First-principles data

AgAuIn4Zr2 (#38); SOGGA; cell volume per atom 20.0 Å3/atom
MgSSe4Zn4 (#160), +0.75% biaxial strain in the (10-10) plane; PBEsol; hole effective mass mh* harmonically averaged over directions 0.315 m₀; E(ε) − E(0) 0.757 meV/atom; mean in-plane stress σ∥ (positive = tensile) 0.803 GPa
InPd8 (#139); rSCAN; computed Eg 0.00 eV
Sn3P4 (P-43m); HSE06+BSE; median of the energy distribution of optical transitions 3.732 eV